Simulation summary

At the DFT (r2SCAN) level, tetragonal magnesium aluminum sulfide (MgAl2S4) (I-4) shows an E(VB) − E(VB−1) of 0.10 eV.

According to DFT (r2SCAN), orthorhombic SrZnOTe (Pnma) has an E(VB) − E(VB−1) of 0.07 eV.

At the r²SCAN+rVV10 level, monoclinic indium thorium bromide (In2ThBr6) (C2/c) shows an E(VB) − E(VB−1) of 0.01 eV.

At the DFT (r2SCAN) level, orthorhombic LiGaSiO4 (Pna21) shows an E(VB) − E(VB−1) of 0.00 eV.

According to DFT (r2SCAN), monoclinic strontium magnesium fluoride (SrMgF4) (P21) has an E(VB) − E(VB−1) of 0.00 eV.

According to DFT (r2SCAN), tetragonal francium palladium fluoride (Fr2PdF4) (P4/mmm) has an E(VB) − E(VB−1) of 0.07 eV.

According to DFT (r2SCAN), triclinic barium gallium oxide (Ba3Ga4O9) (P-1) has an E(VB) − E(VB−1) of 0.01 eV.

At the r²SCAN+rVV10 level, orthorhombic BaHgSiS4 (Ama2) shows an E(VB) − E(VB−1) of 0.00 eV.

At the DFT (r2SCAN) level, Lu3B5O12 (Pmna) shows an E(VB) − E(VB−1) of 0.00 eV.

At the r²SCAN+rVV10 level, monoclinic potassium promethium yttrium sulfide (K3PmY2S6) (C2/m) shows an E(VB) − E(VB−1) of 0.00 eV.

At the DFT (r2SCAN) level, monoclinic barium zinc oxide (Ba2ZnO3) (C2/c) shows an E(VB) − E(VB−1) of 0.00 eV.

At the r²SCAN+rVV10 level, triclinic SnP2O3Cl8 (P-1) shows an E(VB) − E(VB−1) of 0.04 eV.

At the r²SCAN+rVV10 level, trigonal rubidium lithium gallium chloride (Rb2LiGaCl6) (P-3m1) shows an E(VB) − E(VB−1) of 0.10 eV.

At the DFT (r2SCAN) level, orthorhombic Bi(TeO3)F (Pca21) shows an E(VB) − E(VB−1) of 0.03 eV.

At the r²SCAN+rVV10 level, triclinic C2H4ONF (P-1) shows an E(VB) − E(VB−1) of 0.19 eV.

According to DFT (r2SCAN), rhombohedral LiAg2SbCl6 (R3) has an E(VB) − E(VB−1) of 0.00 eV.

At the DFT (r2SCAN) level, NaPdAuO4 (Imma) shows an E(VB) − E(VB−1) of 0.06 eV.

At the r²SCAN+rVV10 level, orthorhombic Ba3GeAs4 (Pnma) shows an E(VB) − E(VB−1) of 0.00 eV.

According to r²SCAN+rVV10, monoclinic KZrSe2F (P21/m) has an E(VB) − E(VB−1) of 0.17 eV.

At the DFT (r2SCAN) level, orthorhombic yttrium copper sulfide (YCuS2) (Pnma) shows an E(VB) − E(VB−1) of 0.00 eV.

According to DFT (r2SCAN), orthorhombic barium magnesium fluoride (Ba6Mg7F26) (Immm) has an E(VB) − E(VB−1) of 0.00 eV.

At the DFT (r2SCAN) level, monoclinic rubidium indium sulfide (RbIn5S8) (C2/m) shows an E(VB) − E(VB−1) of 0.10 eV.

According to DFT (r2SCAN), CsCaZrF7 (Cmcm) has an E(VB) − E(VB−1) of 0.00 eV.

According to r²SCAN+rVV10, monoclinic potassium magnesium zinc bromide (KMgZnBr5) (C2/c) has an E(VB) − E(VB−1) of 0.00 eV.